Simulation summary

With optB88-vdW//rev-vdW-DF2, we obtain for AlCl/Rh(211) (surface cell area 1.07 nm²) (remark: not checked against measurements) a mean adsorption energy per adsorbate (negative if bound) (13.1 per nm²) of -3.07 eV.

With optB88-vdW//rev-vdW-DF2, we obtain for an adsorbed layer of PF3 on Al-terminated RuAl(100) (surface cell area 1.07 nm²) (remark: not checked against measurements) a mean adsorption energy per adsorbate (negative if bound) (0.9 per nm²) of -1.93 eV, a mean adsorption energy per adsorbate (negative if bound) (1.9 per nm²) of -1.83 eV and a mean adsorption energy per adsorbate (negative if bound) (2.8 per nm²) of -1.71 eV.